First-principles data

1. yttrium phosphide YP2 [P6/mmm, #191]: MACE-MPA-0 (machine-learned potential) volume 19 Å³ per atom
2. TiSn3S8 [R-3m]: MACE-MPA-0 (machine-learned potential) shear modulus (Hill average) 26.59 GPa, Young's modulus (Hill average) 67.38 GPa, elastic constant C11 91.12 GPa, elastic constant C12 30.46 GPa, elastic constant C13 25.70 GPa, elastic constant C33 88.04 GPa